monoclinic hafnium dioxide, (C_O + C_O) complex; HSE06 (remark: a level of C_O–C_O may be missing); metastable charge-state transition level (+3/+2) referenced to the VBM 0.87 eV; metastable charge-state transition level (+3/+2) under the CBM 4.82 eV; metastable charge-state transition level (-2/-3) referenced to the VBM 5.60 eV; metastable charge-state transition level (-2/-3) under the CBM 0.09 eV; metastable charge-state transition level (-3/-4) referenced to the VBM 3.94 eV; metastable charge-state transition level (-3/-4) under the CBM 1.75 eV
monoclinic ZrO2 [P21/c], Ca on Zr's site next to a vacancy of O; HSE06; metastable charge-state transition level (+1/0) referenced to the VBM 0.59 eV; metastable charge-state transition level (+1/0) under the CBM 4.62 eV
alpha-aluminium oxide, (Ga_Al + Si_Al) complex; r²SCAN; metastable charge-state transition level (+1/0) referenced to the VBM 6.43 eV; metastable charge-state transition level (0/-1) referenced to the VBM 5.96 eV; metastable charge-state transition level (-1/-2) referenced to the VBM 6.96 eV
alpha-quartz silicon dioxide, (N_O + Cu_i) complex; r²SCAN; metastable charge-state transition level (0/-1) referenced to the VBM 6.43 eV
β-gallia [#12], (C_O + Zr_Ga) complex; HSE06 (remark: C_O–Zr_Ga(+4) has rearranged away from the named sites; C_O–Zr_Ga(+4) may not be converged); metastable charge-state transition level (+4/+3) referenced to the VBM 2.31 eV; metastable charge-state transition level (+4/+3) under the CBM 1.88 eV
hafnon (hafnium orthosilicate), (N_O + Y_Hf) complex; r²SCAN (remark: N_O–Y_Hf(+4) may not be converged; the host may rearrange around N_O–Y_Hf(+4)); metastable charge-state transition level (+4/+3) referenced to the VBM 0.46 eV
sinoite (disilicon dinitride oxide), (B_Si + F_O) complex; r²SCAN (remark: B_Si–F_O(-2) is lower with its parts further apart; the host may rearrange around B_Si–F_O(-2)); metastable charge-state transition level (-1/-2) referenced to the VBM 5.13 eV
cubic yttrium(III) oxide [#206], (O_i + O_i) complex; HSE06; metastable charge-state transition level (0/-1) referenced to the VBM 2.30 eV; metastable charge-state transition level (0/-1) under the CBM 3.36 eV; metastable charge-state transition level (-1/-2) referenced to the VBM 1.54 eV; metastable charge-state transition level (-1/-2) under the CBM 4.12 eV; metastable charge-state transition level (-2/-3) referenced to the VBM 3.29 eV; metastable charge-state transition level (-2/-3) under the CBM 2.37 eV
α-quartz GeO2 [P3121], Al on Ge's site next to Al on Ge's site; r²SCAN (remark: the host may rearrange around Al_Ge–Al_Ge(0)); metastable charge-state transition level (0/-1) referenced to the VBM 0.62 eV
HZO [#7], (Al_Hf + v_O) complex, an ordered alloy; r²SCAN; metastable charge-state transition level (-2/-3) referenced to the VBM 4.41 eV
zircon-type ZrSiO4, (Al_Si + N_O) complex; HSE06 (remark: Al_Si–N_O(+4) has rearranged away from the named sites); metastable charge-state transition level (+5/+4) referenced to the VBM 0.31 eV; metastable charge-state transition level (+5/+4) under the CBM 6.14 eV
IGZO [#10], (Sn_In + v_In) complex, an ordered alloy; r²SCAN; metastable charge-state transition level (0/-1) referenced to the VBM 0.03 eV
anatase titania [#141], (F_O + N_O) complex; HSE06; metastable charge-state transition level (+2/+1) referenced to the VBM 1.71 eV; metastable charge-state transition level (+2/+1) under the CBM 1.94 eV; metastable charge-state transition level (+1/0) referenced to the VBM 1.71 eV; metastable charge-state transition level (+1/0) under the CBM 1.94 eV
rutile SnO2 [P42/mnm], F on O's site next to a vacancy of Sn; HSE06 (remark: the host may rearrange around F_O–v_Sn(0); F_O–v_Sn can rearrange into a lower defect); metastable charge-state transition level (0/-1) referenced to the VBM 2.19 eV; metastable charge-state transition level (0/-1) under the CBM 0.65 eV
cubic zinc(II) selenide, (Al_Zn + v_Se) complex; r²SCAN (remark: the host may rearrange around Al_Zn–v_Se(0)); metastable charge-state transition level (+1/0) referenced to the VBM 1.75 eV
A-lanthanum(III) oxide, (Zr_La + O_i) complex; r²SCAN (remark: the host may rearrange around Zr_La–O_i(-3)); metastable charge-state transition level (-2/-3) referenced to the VBM 4.37 eV
wurtzite ZnO [P63mc], Mg on Zn's site next to N on O's site; HSE06; metastable charge-state transition level (+2/+1) referenced to the VBM 0.46 eV; metastable charge-state transition level (+2/+1) under the CBM 2.07 eV; metastable charge-state transition level (+1/0) referenced to the VBM 0.26 eV; metastable charge-state transition level (+1/0) under the CBM 2.27 eV
4H-SiC [P63mc], Al on Si's site next to F on C's site; r²SCAN; metastable charge-state transition level (+2/+1) referenced to the VBM 1.12 eV; metastable charge-state transition level (+1/0) referenced to the VBM 1.01 eV
diamond (carbon), (Mg_C + C_i) complex; r²SCAN (remark: Mg_C–C_i(0) has rearranged away from the named sites); metastable charge-state transition level (0/-1) referenced to the VBM 2.46 eV
MgO [Fm-3m], Ga on Mg's site; HSE06; metastable charge-state transition level (+1/0) referenced to the VBM 5.91 eV; metastable charge-state transition level (+1/0) under the CBM 0.63 eV; metastable charge-state transition level (0/-1) referenced to the VBM 5.45 eV; metastable charge-state transition level (0/-1) under the CBM 1.09 eV
C-type scandium(III) oxide, (Si_Sc + Si_Sc) complex; r²SCAN (remark: some electrons of Si_Sc–Si_Sc(-4) may be the host's own); metastable charge-state transition level (-3/-4) referenced to the VBM 4.14 eV
bixbyite In2O3 [Ia-3], interstitial O next to interstitial O; r²SCAN; metastable charge-state transition level (-1/-2) referenced to the VBM 1.36 eV
wurtzite AlN [P63mc], C on N's site next to a vacancy of Al; r²SCAN (remark: C_N–v_Al(0) can rearrange into a lower defect; C_N–v_Al can rearrange into a lower defect); metastable charge-state transition level (+1/0) referenced to the VBM 1.52 eV; metastable charge-state transition level (0/-1) referenced to the VBM 1.66 eV
wurtzite gallium(III) nitride, (P_N + N_i) complex; HSE06 (remark: P_N–N_i(+5) has rearranged away from the named sites; P_N–N_i(+5) may not be converged; the host may rearrange around P_N–N_i(+5)); metastable charge-state transition level (+5/+4) referenced to the VBM 0.42 eV; metastable charge-state transition level (+5/+4) under the CBM 2.78 eV